{"compound": "P substituting for Si at the Σ9 (221)[1-10] symmetric tilt grain boundary in fluorite CoSi2", "system": "one solute atom per 1.27 nm²", "method": "RPBE", "remark": "not checked against measurements", "segregation energy at the most stable site, relative to a substitutional site in bulk CoSi₂ (negative = favorable segregation) [eV]": -0.34}